an N DB with two Si back bonds near the Si₂N₂O/(001) Si interface (0.9 Å into the amorphous Si2N2O from interface 1, total charge 0, reaction: N• + H2 → N-H + H) was studied in HISS + transition-state theory with a kT/h prefactor (remark: one path at one site in one model; the dangling bond's spin starts on another atom; the released atom ends up bonded, not free; an end point may not be fully relaxed; more than one step, with one saddle converged; not checked against measurements), where its log10 of the ZPE-corrected forward rate constant in s⁻¹ at 125 °C equals 0.2 and its log10 of the ZPE-corrected forward rate constant in s⁻¹ at 400 °C equals 5.6.

the transition state of the gas-phase ligand exchange RuOF4 + SiH3N(CH3)2 → RuO(N(CH3)2)F3 + SiH3F (singlet path) was studied in ωB97X-D3(BJ), where its Si-F distance (forming bond) equals 1.78 Å and its Mayer bond order of the incipient Si···F bond equals 0.65.

Within LAK on r2SCAN geometries, F-43m 3C-SiC with Ge impurities filling 6.25% of the C sites (N_Ge = 3.0×10²¹ cm⁻³) (periodic array of neutral dopants, at the undoped r2SCAN lattice, no spin-orbit coupling) (remark: not checked against measurements; the conduction band edge is ill-defined) is found to have a shift of the lowest split CBM level upon doping of -0.529 eV, a spectral weight of the lowest sublevel of the split CBM of 31 %, a dopant-induced shift of the second-lowest CBM sublevel of 0.112 eV and a spectral weight of the second-lowest CBM-derived level of 65 %.

The reaction Si-H + HBr → Si-Br + H2 of one molecule with one Si-H bond in amorphous SiN:H containing 20 at.% hydrogen (modeled as Si₄₄N₆₂H₂₆) (at one 1.48 Å bond picked for a low product, with the attacked Si bonded to 1 H and 3 N, and the leaving H to 1 Si) was studied in transition-state theory on r2SCAN+rVV10 (remark: not checked against measurements; the glass is a bond-switching model; no tunnelling or back reaction), where its log10 of the frequency factor in s⁻¹ at 25 °C, zero-point term included equals 13.1, its intrinsic rate constant at 400 °C with the molecule in place at the bond (log10 of the value in s⁻¹) equals 0.7, its log10 per-bond rate (s⁻¹, equilibrated with 1 bar of gas, 400 °C) equals -1.2, its log10 of the frequency factor in s⁻¹ at 400 °C, zero-point term included equals 12.9, its intrinsic rate constant at 900 °C with the molecule in place at the bond (log10 of the value in s⁻¹) equals 5.9 and its log10 per-bond rate (s⁻¹, equilibrated with 1 bar of gas, 900 °C) equals 1.9.

The O vacancy paired with the Si vacancy (V_O–V_Si) in hafnon (hafnium silicate) (charge -1, spin 1/2, about C1 symmetry, nucleus: Hf with 8 O at 2.05 to 2.27 Å, 2.05 Å from the atom with the most spin) was studied in PBEsol on HSE06 geometries (remark: this charge is never the stable one; the isotropic part lacks core polarization), where its ¹⁷⁷Hf Fermi contact hyperfine interaction equals -5.83 MHz and its ¹⁷⁷Hf anisotropic hyperfine parameter b (A∥ = a + 2b) equals 2.96 MHz.

The reaction MoCl3* → MoCl2* + Cl* (further dissociation; following MoCl5 → MoCl4* + Cl* and then MoCl4* → MoCl3* + Cl*; the grafted Mo is bonded to three Mo of the surface) on bare Mo(110) (1.12 nm² cell) was studied in RPBE//r2SCAN+rVV10 (remark: not checked against measurements), where its barrier height equals -0.03 eV and its reverse activation barrier E_a(rev) equals 0.49 eV.

the 180° domain wall on (21-30) in wurtzite CdS (an IDB* with a kink every 2½ cells, whose step moves those kinks) was studied in HSE06 on r2SCAN+rVV10 geometries (remark: not checked against measurements), where its domain wall energy equals 107.2 mJ/m² and its domain-wall migration barrier per unit area equals 62.5 mJ/m².

gaseous OsO3 (name: osmium trioxide) was studied in PBE0-D3(BJ)//ωB97X-D3(BJ) (remark: not checked against measurements), where its adiabatic ionization potential equals 11.13 eV, its EA_vert equals 2.23 eV, its adiabatic electron affinity equals 2.47 eV and its first VDE of the corresponding monoanion equals 2.83 eV.

Within HSE06 (partly with r2SCAN force constants) + T-matrix and Boltzmann transport, Ca on the In site (Ca_In) in bixbyite indium oxide (C2-symmetric In site, charge -1, no free-carrier scattering, 1e20 defects/cm³) (remark: the same calculation in r2SCAN missed its lab check on dopants that give free carriers; the defect's scattering is probably a little low) is found to have an average phonon-defect relaxation rate 1/τ at 0.5 THz, force-constant change only of 0.0038 ns⁻¹, an average phonon-defect relaxation rate 1/τ at 1 THz, force-constant change only of 0.064 ns⁻¹, an average phonon-defect relaxation rate 1/τ at 1.5 THz, force-constant change only of 0.39 ns⁻¹, an average phonon-defect relaxation rate 1/τ at 2 THz, force-constant change only of 1.7 ns⁻¹, an average phonon-defect relaxation rate 1/τ at 3 THz, force-constant change only of 12 ns⁻¹ and an average phonon-defect relaxation rate 1/τ at 4 THz, force-constant change only of 16 ns⁻¹.

Within RPBE on rescaled r2SCAN geometries, a free-standing (111) slab, 0.66 nm thick, of rhodium (Rh) (Fm3̄m, No. 225) (3 atomic layers, with 8 F atoms/nm² adsorbed in an ordered layer on the top face, 300 K, current along [10-1]) (remark: not checked against measurements) is found to have a width-normalised ballistic conductance for a chemical potential shift of -0.2 eV of 13.9 G₀/nm, a width-normalised ballistic conductance for a chemical potential shift of -0.1 eV of 14.5 G₀/nm, a width-normalised ballistic conductance for a chemical potential shift of +0.1 eV of 12.7 G₀/nm and a width-normalised ballistic conductance for a chemical potential shift of +0.2 eV of 13.0 G₀/nm.

Within ωB97M-V//PBE0-D3(BJ), the gas-phase reaction Fe(CO)4(PEt3) → Fe(CO)3(PEt3) + CO (remark: this method missed its lab check; the functionals disagree widely; a ground state's spin is unsure) is found to have a bond dissociation enthalpy at 298 K of 156.3 kJ/mol, a reaction Gibbs energy, Δ_rG, at T = 298 K and p = 1 bar of 95 kJ/mol, a reaction Gibbs energy, Δ_rG, at T = 500 K and p = 1 bar of 54 kJ/mol and a reaction Gibbs energy, Δ_rG, at T = 700 K and p = 1 bar of 15 kJ/mol.

S on the O site (S_O) in indium gallium zinc oxide (ZnInGaO₄) (R3m, No. 160) (on the 3a site with 1 Ga + 3 Zn neighbours at a mean 1.98 Å, in the growth that favours it most, with chemical potentials relative to the elements of -0.54 eV for S and -1.85 eV for O) was studied in r2SCAN with HSE06 band edges (remark: an unsure finite-size correction; not checked against measurements), where its E_form at the VBM (q = +5) equals -2.95 eV, its E_form at the VBM (q = +4) equals -2.09 eV and its E_form at the VBM (q = +3) equals -0.95 eV.

the gas-phase reaction Rh(EtCp)(cod) → Rh(cod) + EtCp (cod: 1,5-cyclooctadiene) was studied in a collision-limit estimate on ωB97M(2)//PBE0-D3(BJ) (remark: not checked against measurements; far from the other functionals), where its upper-bound log10 k(p→∞) at 200 °C, with k in s⁻¹ equals -26.7, its upper-bound log10 k(p→∞) at 300 °C, with k in s⁻¹ equals -18.3 and its upper-bound log10 k(p→∞) at 400 °C, with k in s⁻¹ equals -12.4.

gaseous Ge(OMe) (name: methoxogermanium) was studied in ωB97M-V//ωB97X-D3(BJ), where its ΔE for cation relaxation from the neutral equilibrium structure equals -0.43 eV and its ΔE_relax (anion, neutral geometry → anion geometry) equals -0.15 eV.

the gas-phase dissociative ionization e⁻ + GaH(OMe)2 → Ga(OMe)2⁺ + H + 2 e⁻ was studied in PBE0-D3(BJ)//ωB97X-D3(BJ) (remark: not checked against measurements), where its 0 K thermochemical limit for the reaction equals 10.66 eV.

Within optB88-vdW//r2SCAN+rVV10, the reaction O-[C6H11]* + MoCl5 → O-MoCl4* + [C6H11]Cl at a full inhibitor layer of 3-hexyne (bound by hexyne + H* → C6H11*; 2.5 per nm²), less one molecule per cell, on a-HfO₂ slab with 6.7 surface OH per nm² (1.19 nm² cell) (remark: not checked against measurements; one patch of a glass that a learned potential made) is found to have a TS energy relative to separated reactants of 0.04 eV, an activation barrier relative to the adsorbed state of 1.53 eV, an adsorbed-product state energy with respect to the isolated reactants of -1.48 eV and a ΔE_rxn (separated reactants → separated products) of -0.85 eV.